| compound | space group | method | rigidity modulus [GPa] | elastic modulus (E) [GPa] | experiment |
|---|---|---|---|---|---|
| B1 BaO | - | DFT (LDA) | 40 | 103 | shear modulus 36.79 GPa (rock salt, 296 K, adiabatic, Hill average of single-crystal constants, ultrasonic pulse) |
| VO2(B) | C2/m | r2SCAN+U | 63 | 169 | - |
| CuAl3O6 | C2 | r2SCAN+U | 146 | 365 | - |
| CuMgO2 | Cmme | r2SCAN+U+rVV10 | 96 | 242 | - |
| Ni2CuGa | I4/mmm | DFT-r2SCAN | 75 | 198 | - |
| full-Heusler Co2MnSi | - | DFT-r2SCAN | 129 | 328 | - |
| Zr6RuO | P-1 | DFT-r2SCAN | 65 | 167 | - |
| PbB2O4 | Pbcn | DFT-r2SCAN | 27 | 70 | - |